DFT results

Q: What does DFT-LDA give for wurtzite GaN with Ca on 8.33% of the cation sites and Si on 8.33% of the cation sites (stress-free, one quasi-random Ga40Ca4Si4N48 cell) (remark: not checked against measurements)?
A: The k_t² is 2.0 %.

Q: What does r²SCAN give for wurtzite AlN doped with 8.33% In on the cation sites ((0001) film at +1% biaxial strain, one quasi-random Al44In4N48 cell) (remark: the same calculation in r2SCAN+rVV10 missed its lab check)?
A: The k_t² is 7.7 %.